Computed values

Formula	Space group	System	Functional	Theoretical smallest direct gap [eV]	lab value
rock-salt cesium fluoride	Fm-3m	-	LDA	5.462	-
tetragonal germanium dioxide	-	-	HSE06+D3(BJ)	3.063	optical gap = 5.35 eV (rutile, direct-allowed transition)
SnPtS4	Imma	+4.5% shear strain between [100] and [010]	PBEsol	0.990	-
rock-salt barium telluride	-	uniaxial strain ∥ [111]: -4.5%, transverse dimensions constant	GLLB-SC	3.116	-
Ce2ZrO6	Immm	under biaxial strain of +1.5% in the (100) plane	PBEsol	1.984	-
Pb2SnTiO6	P4mm	-	r2SCAN0	4.281	-
KScO2	R-3m	-	GW (G0W0 from PBE)	6.091	-
CuAlF4	Cmmm	-	PBE	0.719	-
LiSrLaHf3O9	P3m1	-	r2SCAN	4.146	-
InLiMoO4	Cm	-	HSE06@PBE	3.483	-
ordered MgS0.2Se0.8	R3m	-	PBEsol	2.529	-
BaSb2O6	P-31m	-	PW91	2.727	-
NaLiHgTe2	P-4m2	-	r2SCAN	0.811	-
ordered Hf0.5Ti0.5I4	P2	-	HSE06	2.019	-
ordered Si0.625Ge0.375	P-43m	-	GW (G0W0 from PBE)	0.937	-
GeSi5	P3m1	under biaxial strain of -1% in the (0001) plane	rSCAN	1.183	-